{"formula": "hexagonal AuZnSb", "sg": "P6₃mc, #186", "xc": "DFT-PBEsol", "a [Å]": 4.312, "unit cell dimension c [Å]": 7.946, "mass density [g cm⁻³]": 9.971, "mean nearest-neighbour (NN) spacing [Å]": 2.665}
{"formula": "tetragonal BiSnAg₈Ba₄As₆", "sg": "I4̄2m, #121", "xc": "DFT-r2SCAN", "a [Å]": 6.538, "unit cell dimension c [Å]": 22.93, "mass density [g cm⁻³]": 7.417, "mean nearest-neighbour (NN) spacing [Å]": 2.850}
{"formula": "triclinic GaAl₅N₅As", "sg": "P1, #1", "case": "(001) in-plane biaxial strain of -2.4%", "xc": "DFT-HSE06", "a [Å]": 4.499, "b-axis lattice constant [Å]": 5.458, "unit cell dimension c [Å]": 6.569, "mass density [g cm⁻³]": 4.109, "mean nearest-neighbour (NN) spacing [Å]": 1.922, "minimum distance from N to its nearest neighbors [Å]": 1.867}
{"formula": "orthorhombic TaLiO₃", "sg": "Pnma, #62", "xc": "DFT-HSE06", "a [Å]": 5.066, "b-axis lattice constant [Å]": 8.705, "unit cell dimension c [Å]": 4.694, "mass density [g cm⁻³]": 7.568, "mean nearest-neighbour (NN) spacing [Å]": 1.928, "minimum distance from O to its nearest neighbors [Å]": 1.901, "observed": "TaLiO3 (trigonal, R3c): density 7.45 g/cm³ (single crystal, 298 K)"}
{"formula": "tetragonal UCs₂O₄", "sg": "I4/mmm, #139", "case": "(001) in-plane biaxial strain of +2.25%", "xc": "DFT-r2SCAN", "a [Å]": 4.502, "unit cell dimension c [Å]": 14.73, "mass density [g cm⁻³]": 6.317, "mean nearest-neighbour (NN) spacing [Å]": 2.368, "maximum first-shell bond length around cesium [Å]": 3.210, "strain perpendicular to the (001) plane [%]": -1.662, "observed": "unstrained UCs2O4 (I4/mmm): a = 4.392, c = 14.833 Å (ceramic, 298 K, spark plasma sintered sample, powder XRD), density 6.57 g/cm³ (ceramic, 298 K, theoretical density from X-ray lattice parameters, hot-pressed sample, powder XRD)"}
{"formula": "monoclinic C₈H₇NO₂", "sg": "P2₁, #4", "xc": "r²SCAN+D3(BJ)", "a [Å]": 4.196, "b-axis lattice constant [Å]": 6.942, "unit cell dimension c [Å]": 11.76, "mass density [g cm⁻³]": 1.459, "mean nearest-neighbour (NN) spacing [Å]": 1.131, "angle β between the conventional lattice vectors a and c [°]": 97.85}
{"formula": "tetragonal HgPb₄SeTe₄", "sg": "I4mm, #107", "xc": "DFT-r2SCAN", "a [Å]": 4.497, "unit cell dimension c [Å]": 32.51, "mass density [g cm⁻³]": 8.176, "mean nearest-neighbour (NN) spacing [Å]": 3.099}
{"formula": "trigonal RuCrV₂N₄", "sg": "P3m1, #156", "xc": "DFT-r2SCAN", "a [Å]": 2.754, "unit cell dimension c [Å]": 10.61, "mass density [g cm⁻³]": 7.409, "mean nearest-neighbour (NN) spacing [Å]": 2.041, "minimum distance from N to its nearest neighbors [Å]": 1.998, "maximum first-shell bond length around nitrogen [Å]": 2.179}
{"formula": "tetragonal Al₂PtRh", "sg": "P4/mmm, #123", "xc": "DFT-r2SCAN", "a [Å]": 4.051, "unit cell dimension c [Å]": 3.362, "mass density [g cm⁻³]": 10.59, "mean nearest-neighbour (NN) spacing [Å]": 2.632}
{"formula": "orthorhombic MnRb₂Br₄", "sg": "Fmmm, #69", "xc": "DFT-r2SCAN", "a [Å]": 7.536, "b-axis lattice constant [Å]": 7.543, "unit cell dimension c [Å]": 16.99, "mass density [g cm⁻³]": 3.751, "mean nearest-neighbour (NN) spacing [Å]": 2.888, "minimum distance from Br to its nearest neighbors [Å]": 2.666}
{"formula": "rhombohedral Rh₃TiCa₂", "sg": "R3̄m, #166", "case": "(112̄0) in-plane biaxial strain of +3.6%", "xc": "DFT-r2SCAN", "a [Å]": 5.815, "unit cell dimension c [Å]": 12.10, "mass density [g cm⁻³]": 6.348, "mean nearest-neighbour (NN) spacing [Å]": 2.732, "minimum distance from Rh to its nearest neighbors [Å]": 2.591, "maximum first-shell bond length around rhodium [Å]": 3.293}
{"formula": "A15 NiV₃", "case": "-3% [111] uniaxial strain", "xc": "DFT-r2SCAN", "a [Å]": 4.627, "mass density [g cm⁻³]": 7.098, "mean nearest-neighbour (NN) spacing [Å]": 2.375, "minimum distance from Ni to its nearest neighbors [Å]": 2.561, "maximum first-shell bond length around nickel [Å]": 2.612, "average lateral strain [%]": 1.028, "observed": "unstrained NiV3 (A15, Pm-3n): a = 4.71 Å"}
{"formula": "rhombohedral COSe", "sg": "R3m, #160", "case": "external pressure of 4 GPa", "xc": "HSE06+D3", "a [Å]": 5.766, "unit cell dimension c [Å]": 5.715, "mass density [g cm⁻³]": 3.239, "mean nearest-neighbour (NN) spacing [Å]": 1.337, "minimum distance from C to its nearest neighbors [Å]": 1.159, "maximum first-shell bond length around carbon [Å]": 1.159}
{"formula": "monoclinic C₈H₄N₂S₂", "sg": "P2₁/c, #14", "case": "external pressure of 6 GPa", "xc": "r²SCAN+D3(BJ)", "a [Å]": 3.445, "b-axis lattice constant [Å]": 15.65, "unit cell dimension c [Å]": 6.301, "mass density [g cm⁻³]": 2.139, "mean nearest-neighbour (NN) spacing [Å]": 1.259, "minimum distance from H to its nearest neighbors [Å]": 1.076}
{"formula": "trigonal TiIn₂F₆", "sg": "P3̄m1, #164", "case": "+2.4% [11̄00] uniaxial strain", "xc": "DFT-HSE06", "a [Å]": 6.065, "unit cell dimension c [Å]": 4.913, "mass density [g cm⁻³]": 4.271, "mean nearest-neighbour (NN) spacing [Å]": 2.071, "minimum distance from F to its nearest neighbors [Å]": 1.873, "maximum first-shell bond length around fluorine [Å]": 1.876}
{"formula": "monoclinic BaSF₆", "sg": "C2, #5", "xc": "DFT-PBEsol", "a [Å]": 6.697, "b-axis lattice constant [Å]": 6.726, "unit cell dimension c [Å]": 5.986, "mass density [g cm⁻³]": 3.715, "mean nearest-neighbour (NN) spacing [Å]": 1.943, "angle β between the conventional lattice vectors a and c [°]": 110.0}